crystal, symmetry, case, lab value, theory, remark, result
AcCoO3, No. 221, -, -, r2SCAN+U, -, formation energy per atom -2.55 eV per atom
BiMo2O7, P-1, -, -, r2SCAN+rVV10, -, crystallographic density Dx 6.54 g/cm³; energy above the lowest-energy combination of other phases 24 meV atom⁻¹; energy of cohesion 5.40 eV per atom; total DOS at the Fermi energy 0.14 per eV per atom
Zr3Si, No. 82, -, "Zr3Si (P42/n): formation enthalpy -52 kcal/mol (single crystal, 298.15 K)", revTPSS, -, formation energy per atom -0.62 eV per atom
orthorhombic Y2TiO5, -, -, -, DFT (r2SCAN), -, total magnetic moment per atom 0.00 μB per atom
Nb7Ge3, No. 11, -, -, DFT (r2SCAN), -, crystallographic density Dx 8.35 g/cm³; energy above the lowest-energy combination of other phases 10 meV atom⁻¹; energy of cohesion 6.12 eV per atom; total DOS at the Fermi energy 0.47 per eV per atom
AlGe3MoN5, No. 164, -, -, DFT (r2SCAN), -, total magnetic moment per atom 0.00 μB per atom
Ti5FePd14, No. 83, -, -, DFT (r2SCAN), -, total magnetic moment per atom 0.06 μB per atom
Y4FeTaO10, No. 26, -, -, r2SCAN+U, -, maximum on-site magnetic moment 3.48 μ_B; μ_0M_s 0.00 T; absolute spin polarisation at the Fermi level 0.00 %; magnetic energy difference ΔE = E_other − EFM (lowest-energy other order) -97 meV per magnetic atom
NiTh2SnF4, No. 160, "(10-17) surface, spin-paired calculation", -, DFT (r2SCAN), may be polar, E_surf 0.90 J m⁻²
CrNb6O4, No. 107, "u: 5.7, double counting: following, bands: pbesol, kelvin: 600", -, "PBEsol+DMFT at 600 K with U = 5.7 eV, paramagnetic", -, gap in the paramagnetic DMFT spectral function 0.0 eV; DMFT mass enhancement 1.32; γ_DMFT per f.u. 15.5 mJ/(mol K²); largest persistent on-site moment along one axis in the paramagnetic DMFT solution 0.59 μ_B; highest DMFT-calculated instantaneous local moment along the quantization axis 2.16 μ_B
Ge2WSe7, No. 1, -, -, r2SCAN+rVV10, -, formation energy per atom -0.34 eV per atom
Co2MnWO6, No. 146, -, -, r2SCAN+U, -, formation energy per atom -1.80 eV per atom
NaAgPdSe2, No. 36, -, -, r2SCAN+rVV10, -, G 16 GPa; E-modulus 43 GPa
6H-perovskite Ba3LaRu2O9, -, -, -, DFT (r2SCAN), -, formation energy per atom -2.46 eV per atom
Hf3P2S3, No. 164, -, -, "a learned potential, on a structure that the potential relaxed and DFT didn't", -, "mean atomic volume of the structure optimised with a machine-learned potential and not with DFT 20.92 Å^3/atom; formation energy from a machine-learning potential on its own relaxed structure without DFT relaxation -1.472 eV per atom; MLP-predicted formation energy with respect to competing phases for a structure relaxed by the MLP only, without DFT 113 meV atom⁻¹"
NbO2 (niobium dioxide), No. 88, -, "NbO2 (tetragonal, I41/a): density 5.9 g/cm³ (theoretical density), cohesive energy 6.9272 eV per atom (0 K)", DFT (r2SCAN), -, crystallographic density Dx 5.90 g/cm³; energy above the lowest-energy combination of other phases -23 meV atom⁻¹; energy of cohesion 6.83 eV per atom
Ba2Fe3RuGe4, C2, -, -, DFT (r2SCAN), -, crystallographic density Dx 6.44 g/cm³; energy above the lowest-energy combination of other phases 183 meV atom⁻¹; energy of cohesion 4.23 eV per atom; total DOS at the Fermi energy 0.56 per eV per atom
Li4SnTe4, Cmcm, -, -, HSEsol, -, formation energy per atom -0.80 eV per atom
Sr2Zn2TiN4, P-1, -, -, DFT (r2SCAN), -, crystallographic density Dx 5.11 g/cm³; energy above the lowest-energy combination of other phases 12 meV atom⁻¹; energy of cohesion 4.32 eV per atom
ordered Hg0.5Zn0.5As2, No. 5, -, -, r2SCAN+rVV10, -, energy above the lowest-energy combination of other phases 48 meV atom⁻¹
MgZn2Sb2As4, No. 12, -, -, r2SCAN+rVV10, -, calculated VBM–CBM gap 0.00 eV
LiFeSe2, No. 156, -, -, r2SCAN+rVV10, -, G 9 GPa; E-modulus 26 GPa
Ba3MgTe4, No. 11, -, -, r2SCAN+rVV10, -, volume per atom 38.6 Å^3/atom
TiW2Mn, No. 216, "double counting: fixed, bands: r2scan, kelvin: 600", -, r2SCAN+DMFT at 600 K with a fixed double counting, -, "proportion of states on the magnetic ions at the poorer edge of the DMFT band gap, defined as 0 if the gap is absent or set by a broad band 0.00 %"